crystal  case  method  remark  peak position of the electron-impact ionization cross section [eV]
gaseous GaCl(NH2)  name: amidochlorogallium  binary-encounter-Bethe (BEB) theory on G0W0 levels//ωB97X-D3(BJ)  not checked against measurements  72
gaseous AlMe(NEt2)  name: (diethylamido)(methyl)aluminium  binary-encounter-Bethe (BEB) theory on G0W0 levels//ωB97X-D3(BJ)  not checked against measurements  68
gaseous InClBr  name: bromochloroindium  binary-encounter-Bethe (BEB) theory on G0W0 levels//ωB97X-D3(BJ)  not checked against measurements  66
gaseous SiOClBr  name: bromochlorooxosilicon  binary-encounter-Bethe (BEB) theory on G0W0 levels//ωB97X-D3(BJ)  not checked against measurements  72
gaseous SnH2(OH)2  name: dihydridodihydroxotin  binary-encounter-Bethe (BEB) theory on G0W0 levels//ωB97X-D3(BJ)  not checked against measurements  79
gaseous C2F3  name: trifluorovinyl radical  binary-encounter-Bethe (BEB) theory on G0W0 levels//ωB97X-D3(BJ)  not checked against measurements  108
gaseous ICl2  name: iodine dichloride  binary-encounter-Bethe (BEB) theory on G0W0 levels//ωB97X-D3(BJ)  not checked against measurements  63
gaseous SiMe2(OMe)  name: methoxodimethylsilicon  binary-encounter-Bethe (BEB) theory on G0W0 levels//ωB97X-D3(BJ)  not checked against measurements  72
gaseous SeMe(tBu)  name: (tert-butyl)(methyl)selenium  binary-encounter-Bethe (BEB) theory on G0W0 levels//ωB97X-D3(BJ)  not checked against measurements  68
gaseous CdH  name: cadmium monohydride  binary-encounter-Bethe (BEB) theory on G0W0 levels//ωB97X-D3(BJ)  not checked against measurements  67
gaseous GeH(NMe2)  name: (dimethylamido)hydridogermanium  binary-encounter-Bethe (BEB) theory on G0W0 levels//ωB97X-D3(BJ)  not checked against measurements  66
gaseous AlMe2F  name: fluorodimethylaluminium  binary-encounter-Bethe (BEB) theory on G0W0 levels//ωB97X-D3(BJ)  not checked against measurements  77